First-principles data

1. shorted SrRuO3(001)/PbTiO3(001)/SrRuO3(001) MFM stack (tetragonal P4mm ferroelectric, RuO2 electrode termination), 21 cation planes thick, ending in PbO, cubic perovskite SrRuO3 strained to fit the film, abrupt single-domain model, planes counted from the interface that the polarization points away from: r²SCAN+rVV10 (remark: not checked against measurements) layer-averaged cation Bader charge (cation layer 7) 1.43 e, layer-averaged cation Bader charge (cation layer 8) 2.30 e, layer-averaged cation Bader charge (cation layer 9) 1.43 e, layer-averaged cation Bader charge (cation layer 10) 2.30 e, layer-averaged cation Bader charge (cation layer 11) 1.43 e, layer-averaged cation Bader charge (cation layer 12) 2.30 e